{"formula": "KHf3Te6", "sg": "#148", "case": "no spin", "xc": "r2SCAN+rVV10", "formation energy from the elements [eV/atom]": -1.0}
{"formula": "Hf9TiOs3Si", "sg": "#194", "xc": "r2SCAN meta-GGA", "formation energy from the elements [eV/atom]": -0.5}
{"formula": "LiBPO4F", "sg": "#9", "xc": "r2SCAN meta-GGA", "formation energy from the elements [eV/atom]": -2.6}
{"formula": "U2O5", "sg": "#8", "xc": "r2SCAN+U", "formation energy from the elements [eV/atom]": -3.2}
{"formula": "LiTaN2", "sg": "#166", "xc": "r2SCAN meta-GGA", "formation energy from the elements [eV/atom]": -1.2}
{"formula": "YCuGa", "sg": "Pnma", "xc": "r2SCAN meta-GGA", "formation energy from the elements [eV/atom]": -0.6}
{"formula": "Lu4FeI4", "sg": "#72", "xc": "r2SCAN+rVV10", "formation energy from the elements [eV/atom]": -0.9}
{"formula": "CrFe2Ni", "sg": "P4/mmm", "xc": "r2SCAN meta-GGA", "formation energy from the elements [eV/atom]": 0.0}
{"formula": "U4Zn7Ga6", "sg": "Im-3m", "xc": "DFT (PBE)", "formation energy from the elements [eV/atom]": -0.1}
{"formula": "Hf2IrGe", "sg": "#26", "xc": "r2SCAN meta-GGA", "formation energy from the elements [eV/atom]": -0.9}
{"formula": "YMnIn", "sg": "#156", "xc": "r2SCAN meta-GGA", "formation energy from the elements [eV/atom]": -0.3}
{"formula": "YbPt2Sb", "sg": "#194", "xc": "DFT (PBE)", "formation energy from the elements [eV/atom]": -0.8}